Task: estimate the B2GP-PLYP-D3(BJ)//ωB97X-D3(BJ) result for gaseous IrOBr2⁺ (singlet, cation of: dibromooxoiridium).
Answer: electronic energy of the triplet relative to the singlet 0.34 eV

Q: What does ωB97X-D3(BJ) give for an intermediate in the gas-phase ligand-exchange reaction WO2Cl2 + BH3 → WH(O)2Cl + BH2Cl (singlet, whose only reacting bonds are the old W-Cl and the new W-H, off the path)?
A: The W-Cl distance (bond that the reaction breaks) is 2.29 Å, the W-Cl Mayer bond order (bond that the reaction breaks) is 1.03, the B-H distance (bond that the reaction breaks) is 2.95 Å, the B-H Mayer bond order (bond that the reaction breaks) is 0.00, the W-H distance (bond that the reaction forms) is 1.70 Å and the W-H Mayer bond order (bond that the reaction forms) is 0.94.

Task: estimate the rev-vdW-DF2 on r2SCAN+rVV10 geometries result for one Xe atom in Si4O5N2 (amorphous) (one amorphous cell, at its Si7N2O5 ring bottleneck, nearest atom 1.6 Å from the center in the gas-free matrix, minimum penetrant–matrix distance Xe–O 2.56 Å) (remark: not checked against measurements; a learned potential made the glass).
Answer: barrier to permeation (highest point of the easiest path through the glass, relative to the free gas) 5.41 eV and barrier to diffusion (highest point of the easiest path through the glass, relative to the lowest site) 4.70 eV

Q: What does RPBE give for Re at a substitutional site in body-centered cubic W (remark: the same calculation in PBEsol missed its lab check)?
A: The relaxation volume is -1.1 Å³, the slope of the formation energy with tensile biaxial strain in the (110) plane is 25 meV/% and the slope of the formation energy with tensile strain under uniaxial stress along [100] is 9 meV/%.

Task: estimate the transition-state theory on r2SCAN+rVV10 result for the reaction H* + H* → H2(g) (recombinative desorption) at two bonded surface atoms (Ga-H and As-H) on otherwise clean GaAs(110) surface (1.35 nm² supercell) (remark: this method missed its lab check on barriers; a higher saddle may lie on the way).
Answer: log10 of the rate constant of crossing the barrier in s⁻¹ (400 °C) 3.3, log10 of the rate constant of crossing the barrier in s⁻¹ (550 °C) 5.1 and log10 of the rate constant of crossing the barrier in s⁻¹ (700 °C) 6.4

Task: estimate the optB88-vdW//r2SCAN+rVV10 result for the reaction tBuCOOH → C5H9O2* + H* (by C-H scission; tBuCOOH = pivalic acid) on bare Cu(111) slab (surface cell area 0.88 nm²) (remark: r2SCAN+rVV10 missed its lab check on barriers).
Answer: activation barrier (from the adsorbed state) 1.76 eV and transition-state energy (relative to the separated reactants) 1.06 eV

Q: What does ωB97X-D3(BJ) give for gaseous GaBr3 (name: gallium tribromide)?
A: The Hirshfeld charge on the Ga atom is 0.43 e and the Hirshfeld charge on each Br atom is -0.14 e.

Task: estimate the scalar-relativistic r2SCAN result for an isolated Be⁰–Fe⁰ atom pair (lowest-energy electronic state found).
Answer: highest occupied orbital energy (0.8 Å apart) -3.59 eV, highest occupied orbital energy (0.9 Å apart) -4.12 eV, highest occupied orbital energy (1 Å apart) -4.25 eV, highest occupied orbital energy (1.1 Å apart) -4.03 eV, highest occupied orbital energy (1.2 Å apart) -4.23 eV and highest occupied orbital energy (1.3 Å apart) -4.20 eV

Q: What does ωB97X-D3(BJ) give for gaseous SiCl2BrI (name: bromodichloroiodosilane)?
A: The Hirshfeld charge on the Si atom is 0.27 e, the Hirshfeld charge on each Cl atom is -0.09 e, the Hirshfeld charge on the Br atom is -0.07 e and the Hirshfeld charge on the I atom is -0.03 e.

Q: What does r²SCAN give for an interstitial O2 molecule in amorphous In-Ga oxide (In:Ga = 3:1) (at a site beside a void where it rests at charge 0 as a triplet O2 molecule, with O bonded to no metal, and O bonded to no metal, Fermi level at the conduction band minimum, against O2 gas) (remark: a learned potential made the glass; not checked against measurements, and a related check on crystals missed; without dispersion; one site in one model)?
A: The formation energy (charge 0) is 0.80 eV, the formation energy (charge -1) is 0.43 eV and the formation energy (charge -2) is 0.52 eV.

Q: What does r2SCAN+rVV10 give for a surface O atom (bonded to H and Al, and to S of the adsorbate; 0.5 Å below the adsorbate-free surface's top heavy atom) beside adsorbed atomic S on amorphous Al2O3 with 7.2 OH per nm² (coverage 0.90 per nm²) (remark: one small patch, and a learned potential made the glass; the surface is metastable, as it has a lower form; at best metastable, as a reacted form is lower)?
A: The bond length O-H is 0.96 Å, the bond length O-Al is 1.94 Å and the bond length O-S (to the adsorbate) is 1.81 Å.

Q: What does HSE06 on r2SCAN geometries give for substitutional Au on the Si site at the 90° Shockley partial dislocation in cubic Si [Fd-3m] (Burgers vector 1/6⟨112⟩, line along ⟨110⟩, glide plane (111), core structure: glide set, with the double-period reconstruction, one defect per 15.4 Å of line) (remark: the same calculation in r2SCAN missed its lab check)?
A: The binding energy to the dislocation (positive if they attract, charge +1) is 1.10 eV, the binding energy to the dislocation (positive if they attract, charge 0) is 1.17 eV and the binding energy to the dislocation (positive if they attract, charge -1) is 1.55 eV.

Task: estimate the r2SCAN+rVV10 result for the reaction Na-O + H2O → Na-OH + H-O of one molecule with one Na-O bond in Na2Si2O5 (amorphous) (at a representative 2.33 Å Na–O bond, with the attacked Na coordinated by 5 O, and the leaving O by 1 Si and 3 Na at 94°, 101° and 113° to that bond) (remark: a learned potential made the glass; other bonds change too).
Answer: zero-point correction to the energy of the molecule beside the bond before it reacts (relative to the free gas and the empty glass) 0.11 eV

Q: What does RPBE//rev-vdW-DF2 give for the reaction TiCpCl3* + AlCl3* → TiCpCl2* + AlCl4* on Al-terminated γ-TiAl(110) (remark: may include the slab's own magnetism; DFT didn't follow the whole path; further bonds break past the saddle)?
A: The activation barrier from the separately adsorbed reactants is 0.96 eV.

Task: estimate the B2GP-PLYP-D3(BJ)//ωB97X-D3(BJ) result for gaseous FeH(CO)4⁺ (singlet, cation of: tetracarbonylhydridoiron).
Answer: electronic energy of the triplet relative to the singlet 0.36 eV

Task: estimate the r²SCAN result for hexagonal HfRe2 [P63/mmc] (r2SCAN-optimized geometry).
Answer: product ρλ of resistivity and mean free path (constant mean free path, along a) 13.0 ×10⁻¹⁶ Ω m², product ρλ of resistivity and mean free path (constant mean free path, along c) 10.5 ×10⁻¹⁶ Ω m² and product ρλ of resistivity and mean free path (constant mean free path, from the conductivity's mean over directions) 12.1 ×10⁻¹⁶ Ω m²

Q: What does r2SCAN-D4//ωB97X-D3(BJ) give for the gas-phase ion-pair formation e⁻ + WOCl4(PMe3) → WOCl4⁻ + PMe3⁺ + e⁻ (remark: not checked against measurements)?
A: The thermochemical threshold energy at 0 K is 5.18 eV.

Task: estimate the r2SCAN+rVV10 result for atomic S adsorbed on bare Rh(111) (coverage 1.01 per nm²) (remark: this method missed its lab check).
Answer: adsorption energy (negative if bound) -5.74 eV

Q: What does r²SCAN give for an In atom (bonded to 5 O; 3.36 Å from the defect) at interstitial H (charge +1; as a hydroxyl; nearest metals Ga at 2.3 Å, Zn at 2.5 Å, In at 2.7 Å, Ga at 2.7 Å and Zn at 2.8 Å) in amorphous In-Ga-Zn oxide (In:Ga:Zn = 2:1:1) (remark: such values missed their lab check, which had only other elements; a learned potential made the glass)?
A: The quadrupole coupling C_Q of ¹¹⁵In is 92 MHz and the field-gradient asymmetry η is 0.85.

Task: estimate the HSE06 result for V_O + 2 H near the a-Al2O3/a-In3GaZn2O8 interface (distance from interface 1 into the amorphous In3GaZn2O8: 2.6 Å) (remark: one site in one model; the passivant doesn't stay bonded at the defect; the defect moves or rebonds away from this site).
Answer: net spin moment (charge state +4) 0.00 μB

Task: estimate the PBEsol ΔSCF on r2SCAN+rVV10 geometries result for a Cl atom (bonded to W; Cl-W 2.26 Å; one of 2 alike) of intact adsorbed WCl5 on Ir(111)-(2×2)-O (θ = 1/4, fcc sites) (adsorbate coverage of 0.98 per nm²) (remark: its lab check passed, but had no case like this; a bond of the surface opens).
Answer: core-level Cl 2p3/2 binding energy (from the Fermi level, calibrated to one measured line) 198.18 eV

Q: What does HSE06 ΔSCF on r2SCAN geometries give for a Ge-on-La substitution in hexagonal La2O3 [P-3m1] (charge +1, atom: O with 5 La at 2.39 to 2.85 Å, 3.6 Å from the defect) (remark: such values missed their lab check)?
A: The core-level O 1s binding-energy shift (relative to the same site in the perfect crystal) is -0.20 eV and the core-level O 1s binding-energy shift (relative to the mean over O's sites in the perfect crystal) is -0.47 eV.

Q: What does harmonic transition-state theory on optB88-vdW//rev-vdW-DF2 give for the Langmuir–Hinshelwood step cyclo[C(CH2CH3)CH(O)CHCHCHCH](a) + O(a) → cyclo[C(CH2CH2)CH(O)CHCHCHCH](a) + OH(a) over Ru(10-15) (remark: the same calculation in rev-vdW-DF2 missed its lab check on barriers)?
A: The log10 of the forward rate constant in s⁻¹ (200 °C, per site at unit coverages) is -4.5, the log10 of the forward rate constant in s⁻¹ (300 °C, per site at unit coverages) is -1.5, the log10 of the forward rate constant in s⁻¹ (400 °C, per site at unit coverages) is 0.6 and the log10 of the backward rate constant in s⁻¹ (300 °C, per site at unit coverages) is -1.2.

Task: estimate the ωB97X-V result for the gas-phase oxidative addition Ru(cymene) + H2O → RuH(cymene)(OH) (cymene: p-cymene).
Answer: Hirshfeld charge on the Ru in the first reactant 0.19 e

Task: estimate the optB88-vdW//r2SCAN+rVV10 result for dicarbonyl(cyclopentadienyl)(ethyl)ruthenium adsorbed on methylated a-SiO2 (SiOCH model) with 2.8 Si-CH3 and 1.4 OH per nm² (surface cell area 1.45 nm²) (remark: not checked against measurements; one patch of a glass that a learned potential made; the slab may have a lower form).
Answer: molecular adsorption energy (negative if bound) -0.99 eV

Q: What does transition-state theory on r2SCAN+rVV10 give for tricarbonyl(2,3-dimethylbutadiene)ruthenium adsorbed on a full inhibitor layer of acetylacetone (enol) (bound by Hacac + NH2* → C5H7O2* + NH3; 3.4 per nm²) on amorphous Si3N4, surface groups: 4.3 NH2/nm² + 4.3 NH/nm² (lateral cell area 1.16 nm², under 10 Pa of gas) (remark: not checked against measurements; one patch of a glass that a learned potential made; the slab has a lower form; with estimated vibrations)?
A: The log10 of the equilibrium fractional coverage by the intact molecule, ignoring reactions (250 °C) is -9.7.

Task: estimate the HSE06 result for an Al-on-Zr substitution in orthorhombic ZrO2 [Pca21] (chemical potentials referenced to the elemental phases) (remark: a hybrid suits this metal reservoir poorly; not checked against measurements).
Answer: formation energy with Fermi level in mid gap 3.54 eV, most stable charge with Fermi level in mid gap -1 e, formation energy with Fermi level at valence band top (charge +1) 3.55 eV and formation energy with Fermi level at valence band top (charge -1) 6.31 eV

Task: estimate the HSE06 (partly with r2SCAN force constants) + T-matrix and Boltzmann transport result for N on O's site in MgO [Fm-3m] (charge +1, 2 unpaired electrons, no free-carrier scattering, 1e20 defects/cm³) (remark: the same calculation in r2SCAN missed its lab check on dopants that give free carriers; the defect's scattering is probably a little low; leaves out scattering by the defect's spin or reorientation).
Answer: mean phonon-defect scattering rate (2 THz) 3.0 ns⁻¹, mean phonon-defect scattering rate (3 THz) 16 ns⁻¹, mean phonon-defect scattering rate (4 THz) 48 ns⁻¹, mean phonon-defect scattering rate (6 THz) 110 ns⁻¹, mean phonon-defect scattering rate (8 THz) 140 ns⁻¹ and mean phonon-defect scattering rate (12 THz) 130 ns⁻¹

Task: estimate the r²SCAN result for Cl substituting for Si at the coincidence interface of tetragonal MoSi2(110) with β-Si3N4(0001) (1 solute per 0.53 nm², 3:1 surface unit cell match, twist angle 29.9°, Si3N4 strain 3.1% and 2.8%) (remark: not checked against measurements; an idealized interface, with no sites tried inside the Si3N4; the fracture surfaces are metastable).
Answer: free-surface segregation energy from a substitutional site in bulk MoSi2 (negative if bound) (solute on the MoSi2 fracture surface) -4.88 eV

Task: estimate the ωB97M-V//ωB97X-D3(BJ) result for gaseous HfO2 (name: hafnium dioxide) (remark: not checked against measurements).
Answer: vertical ionization energy 9.19 eV, vertical electron affinity 2.03 eV, adiabatic electron affinity 2.07 eV and anion vertical detachment energy 2.19 eV

Task: estimate the DD-PBE0 result for hydrogen interstitial (H_i) in a-In-Ga-Zn-O with In:Ga:Zn = 1:1:4 (sample mean) (remark: a learned potential made the glass; not checked against measurements).
Answer: transition level below conduction band (+1/-1, between each charge's most stable site, counting only the hydride at -1) -0.41 eV

Task: estimate the r2SCAN + SOC + Boltzmann transport with a constant mean free path result for tetragonal Lu2MgGe2 [P4/mbm] (r2SCAN-optimized geometry) (remark: not checked against measurements).
Answer: transverse orbital magnetoresistance Δρ/ρ (averaged over three axes, with field times mean free path at 100 T nm) 2.6 %, transverse orbital magnetoresistance Δρ/ρ (averaged over three axes, with field times mean free path at 1000 T nm) 70 %, longitudinal orbital magnetoresistance Δρ/ρ (averaged over three axes, with field times mean free path at 100 T nm) 0.85 % and longitudinal orbital magnetoresistance Δρ/ρ (averaged over three axes, with field times mean free path at 1000 T nm) 16 %